DFT results

We ran BLYP on Bi_Sb in tetragonal Ga₄GeSb₂Se (space group I-42m, no. 121) (substituted fraction x = 1/10) (remark: doubtful: it includes the strain energy of another functional's geometry) and found that its substitution energy is 0.4 eV. When Mg_Ag in tetragonal TiAg₂Al₉ (space group P4/mmm, no. 123) (substituted fraction x = 1/8) is calculated with PET-OMAD-S (machine-learned potential), the substitution energy is 0.0 eV. When Mg_Ca in tetragonal CaRhGe₃ (space group I4mm, no. 107) (substituted fraction x = 1/5) is calculated with DFT-PBEsol, the substitution energy is 2.1 eV. When Na_Sr in cubic Sr₂RuAlO₆ (space group Fm-3m, no. 225) (substituted fraction x = 1/8) is calculated with DFT-r2SCAN (remark: not the ground state), the substitution energy is 4.3 eV. We ran DFT-PBEsol on Bi_Sn (site 3 of 3) in monoclinic SnSi₃ (space group Pm, no. 6) (substituted fraction x = 1/6) and found that its substitution energy is 0.8 eV. When C_N (site 5 of 8) in triclinic Cr₂TiNbN₄ (space group P1, no. 1) (substituted fraction x = 1/16) is calculated with DFT-PBEsol, the substitution energy is 1.3 eV. When Co_Si in hexagonal Ti₅Si₃ (substituted fraction x = 1/12) is calculated with DFT-r2SCAN (remark: doubtful), the substitution energy is 2.2 eV. We ran DFT-r2SCAN on As_Zn in tetragonal Zn₂SiO₄ (space group I-42d, no. 122) (substituted fraction x = 1/8) (remark: doubtful: the cell isn't fully relaxed) and found that its substitution energy is 4.4 eV.